Q: What does r²SCAN+rVV10 give for BiAs2 in C2/m?
A: The computed band gap is 0.0 eV.

Q: What does HSE06 give for a randomly mixed alloy of (Nb0.25Sb0.75)2O5 in #15?
A: The computed band gap is 3.0 eV.